DFT results

Formula, Symmetry, Case, experiment, Method, Remark, Result
HfZrGe2O8, I-4m2, -, -, SevenNet-0 (machine-learned potential), -, average volume per atom 12.0 A^3/atom
L12 FeNi₃, Pm3̄m, -, "saturation moment per atom 1.22 μB (single crystal, 300 K, atomically ordered, volume magnetization)", DFT (PBEsol), -, magnetization M 1.17 μB per atom
tetragonal TiZrS₄, P4/nbm, started as P4/nbm, -, r2SCAN+rVV10, -, enthalpy of formation -1.50 eV atom⁻¹
TaLuS₂Se₂, -, ultrathin sheet, -, WC, -, theoretical energy band gap 0.00 eV
In7P5As2, C2, C2 order with 43% unlike pairs, -, DFT (PBEsol), -, energy per atom referenced to the C2-ordered phase with 48% unlike pairs -0.148 meV per atom
In6P5Sb, Cm, -0.5% uniaxial strain along [100], -, PET-OMAD-S (machine-learned potential), -, E_strained − E_unstrained 0.101 meV per atom; applied uniaxial stress (σ > 0 for tension) -0.247 GPa
hexagonal ZnHgSe₂, P6₃mc, -, -, DFT (PBEsol), -, enthalpy of formation -0.40 eV atom⁻¹
Re2S3Se, P3m1, -, -, PBE+rVV10L, -, enthalpy of formation -0.27 eV atom⁻¹
orthorhombic GeSi₂C₂Sn, Imm2, +1.5% biaxial strain in the (010) plane, -, PET-OMat-S (machine-learned potential), -, "E_strained − E_unstrained 5.539 meV per atom; average in-plane normal stress (+ tensile, − compressive) 3.767 GPa"
K2PbCdCl6, P4/mmm, -, -, DFT (PBEsol), -, CBM effective mass 0.39 m_0
monoclinic titanium orthosilicate (TiSiO₄), P2, -1.5% biaxial strain in the (100) plane, -, PBEsol+U, doubtful, CBM effective mass 7.73 m_0
tetragonal PtRuBe₂, P4/mmm, at 2 GPa, -, DFT (PBEsol), -, average volume per atom 10.7 A^3/atom
GeBiSb3Te7, P3m1, -1.5% biaxial strain in the (0001) plane, -, rev-vdW-DF2, doubtful: the gap is so narrow that the bands may be inverted, direction-averaged hole mass mh (harmonic mean) 0.044 m_0
cubic perovskite rubidium cobalt fluoride, -, -, -, RPBE, doubtful: it includes the strain energy of another functional's geometry, enthalpy of formation -2.02 eV atom⁻¹
orthorhombic BiAgLi₂, Cmcm, -, -, PBEsol+D3, doubtful, G_VRH 22.40 GPa; Young's modulus (Voigt–Reuss–Hill average) 56.34 GPa; Voigt-Reuss-Hill Poisson ratio ν_VRH 0.257; vL (polycrystal) 3.134 km s⁻¹; aggregate shear-wave velocity VS 1.792 km s⁻¹; Debye temperature (elastic) 219.6 K
rhombohedral PbSiAsSb, R3m, -, -, DFT-LDA, without LO-TO splitting, maximum zone-center phonon frequency (no LO-TO splitting) 430 cm^-1